Computed values

crystal  symmetry  method  magnetization M [μB per atom]
Rb2TeI2Cl4  No. 139  r2SCAN+rVV10  0.00
Hf2AsS2  No. 166  rev-vdW-DF2  0.00
NaTl2GaF6  No. 166  r2SCAN  0.00
Sc2NiB2  No. 65  r2SCAN  0.00
NaCuSb2S4  No. 31  r2SCAN+rVV10  0.00
ThCuSnSb  No. 129  r2SCAN  0.00
Zr3Tl4  P4/mbm  r2SCAN  0.00
CuScTe2  No. 11  HSE06  0.00
In(SH)S  No. 160  r2SCAN  0.00
FeSi-type OsSi  -  r2SCAN  0.00
Rb5LaO4  No. 59  r2SCAN  0.00
AgZnPO4  No. 82  PBEsol  0.00
Ca3Ge3Te2S4  No. 164  r2SCAN  0.00
AsO2  Pnma  r2SCAN  0.00
CoAlSb  No. 216  PBEsol  0.00
Ca4F7  No. 71  r2SCAN+rVV10  0.00
ordered LiI0.25Cl0.75  No. 221  r2SCAN+rVV10  0.00
Ca5Au2Cd  No. 140  r2SCAN+rVV10  0.00
ScPd2Ge  Fm-3m  r2SCAN  0.00
LiMoRh6  No. 187  r2SCAN  0.00
2H-LiNbS2  -  r2SCAN+rVV10  0.00
ScTiRhPd  No. 216  PBEsol  0.00
KNi2Ge2  No. 139  r2SCAN  0.00
LuNi  No. 62  r2SCAN  0.00